The reaction O-Ta(NMe2)4* + H2O → O-Ta(NMe2)3(OH)* + HNMe2 (co-reactant's ligand exchange; following O-H* + Ta(NMe2)5 → O-Ta(NMe2)4* + HNMe2; the grafted Ta is bonded to one O and one OH of the surface) on amorphous Ta2O5 with an areal OH density of 4.7 groups/nm² (1.27 nm² simulation cell) was studied in transition-state theory on r²SCAN+rVV10 (remark: this method missed its lab check on barriers; a barrierless path may exist; one patch of a glass that a learned potential made; the products lie above the transition state), where its log10 of the reaction rate per free site in s⁻¹ from the gas at 1 Torr and 100 °C equals 4.0, its log10 of the reaction rate per free site in s⁻¹ from the gas at 1 Torr and 200 °C equals 3.5, its log10 of the reaction rate per free site in s⁻¹ from the gas at 1 Torr and 300 °C equals 3.2 and its log10 of the reaction rate per free site in s⁻¹ from the gas at 1 Torr and 400 °C equals 2.9.
Within HSE06, the W_i defect in monoclinic HfO2 (total magnetic moment 1 μB for q = +3 and 0 μB for q = +2) (remark: such values missed their lab check) is found to have a ΔE_rel at q = +3, initial geometry q = +2 of 0.87 eV, a Huang–Rhys factor on the q = +3 potential energy surface, starting from the q = +2 structure of 25, a ħΩ (charge +3, +3/+2 configuration coordinate) of 28 meV, a ΔE_rel at q = +2, initial geometry q = +3 of 0.84 eV, a Huang–Rhys factor on the q = +2 potential energy surface, starting from the q = +3 structure of 24 and a ħΩ (charge +2, +3/+2 configuration coordinate) of 27 meV.
Within LAK on r²SCAN geometries, an In atom (with a share of the trapped electrons; neighbours O at 2.09, 2.13, 2.15 and 2.62 Å; nearest metal In at 2.88 Å; 3.48 Å from the defect) at interstitial H (charge -1; as a hydroxyl; nearest metals Ga at 2.5 Å, In at 2.6 Å, In at 2.7 Å, In at 3.0 Å and In at 3.2 Å) in a-In–Ga–Zn–O with cation ratio In:Ga:Zn = 2:3:1 (remark: such values missed their lab check, which had only other elements; a learned potential made the glass; it may ionize in a larger cell; metals trap two of the electrons, and in HSE06 such forms are almost never as stable as charge +1; the sign means little, as η is near 1) is found to have a C_Q(¹¹⁵In) of -288 MHz and a quadrupolar asymmetry of 0.95.
Within r²SCAN+rVV10, the Pt_i defect in TeZn (F-43m) is found to have a net atomic charge of Pt from Bader analysis, defect charge state +1 of -0.55 e, a net atomic charge of Pt from Bader analysis, defect charge state 0 of -0.61 e, a net atomic charge of Pt from Bader analysis, defect charge state -1 of -0.80 e and a net atomic charge of Pt from Bader analysis, defect charge state -2 of -0.92 e.